Calculated properties

1. the gas-phase protolysis Hf(N(CH3)2)4 + N2H4 → Hf(N(CH3)2)3(NH2NH) + HN(CH3)2: ωB97X-D3(BJ) Hf-N distance (new bond in the first product) 2.06 Å, Hf-N Mayer bond order (new bond in the first product) 1.20, Hirshfeld charge on the Hf in the first product 0.68 e, H-N distance (new bond in the second product) 1.01 Å, H-N Mayer bond order (new bond in the second product) 0.98
2. gaseous Hf(NiPr2)(OMe)3⁺, doublet, cation of: (diisopropylamido)trimethoxohafnium: ωB97X-D3(BJ) Hf-N distance 2.258 Å, Hf-O distance (center to ligand) 1.900 Å, smallest N-Hf-O angle 104 degrees, largest N-Hf-O angle 106 degrees, smallest O-Hf-O angle 112 degrees, largest O-Hf-O angle 115 degrees